First-principles data

According to a search for hops corrected in HSE06 (with a learned potential, which alone relaxed some or all structures), rhombohedral YGd3O6 in R-3 (ion: Cu, by: interstitial, directions: 1) has a HSE06 diffusion barrier for interstitial copper along the most favourable path of 0.905 eV.
At the HSE06 (on a learned potential's structures, which DFT didn't relax again where its forces were small, with any size correction from that potential's own relaxations, and in HSE06's lattice) level, orthorhombic barium indium oxide in Ima2 shows a HSE06 diffusion barrier for interstitial copper along the most favourable path of 0.876 eV.
According to a search for hops corrected in HSE06 (with a learned potential, which alone relaxed some or all structures), orthorhombic Ti3Y2O9 in Pmc21 (ion: Cu, by: interstitial, directions: 1) has a HSE06 diffusion barrier for interstitial copper along the most favourable path of 0.763 eV.
According to HSE06 (on a learned potential's structures, which DFT didn't relax again where its forces were small, with any size correction from that potential's own relaxations, and in HSE06's lattice), orthorhombic Pr3SbO7 in Cmcm has a HSE06 diffusion barrier for interstitial copper along the most favourable path of 1.449 eV.
At the HSE06 (on a learned potential's structures, which DFT didn't relax again where its forces were small, with any size correction from that potential's own relaxations, and in HSE06's lattice) level, Ga2O3 in Pbcn shows a HSE06 diffusion barrier for interstitial copper along the most favourable path of 0.402 eV.
According to HSE06 (on a learned potential's structures, which DFT didn't relax again where its forces were small, with any size correction from that potential's own relaxations, and in HSE06's lattice), double perovskite CrFeLa2O6 in P21/c has a HSE06 diffusion barrier for interstitial copper along the most favourable path of 0.737 eV.
According to HSE06 (on a learned potential's structures, which DFT didn't relax again where its forces were small, with any size correction from that potential's own relaxations, and in HSE06's lattice), orthorhombic magnesium orthogermanate in Pnma (ion: Cu, by: interstitial, directions: 1) (remark: here with no correction for the supercell's size) has a HSE06 diffusion barrier for interstitial copper along the most favourable path of 1.158 eV.
According to HSE06 (on a learned potential's structures, which DFT didn't relax again where its forces were small, with any size correction from that potential's own relaxations, and in HSE06's lattice), rhombohedral barium zirconium borate in R-3 (ion: Cu, by: interstitial, directions: 1) has a HSE06 diffusion barrier for interstitial copper along the most favourable path of 0.245 eV.